{"formula": "monoclinic zirconium dioxide", "sg": "P2_1/c", "case": "Mg-Nb pair (Mg_Zr–Nb_Zr), charge -2, spin 1/2, about C1 symmetry, nucleus: Zr with 7 O at 2.06 to 2.28 Å, 3.44 Å from the atom with the most spin", "xc": "HSE06", "remark": "hardly checked against measurements for such a metal; the isotropic part is numerically unsure by about 3 MHz; the isotropic part lacks core polarization", "isotropic hyperfine parameter a for zirconium-91 [MHz]": -11.0}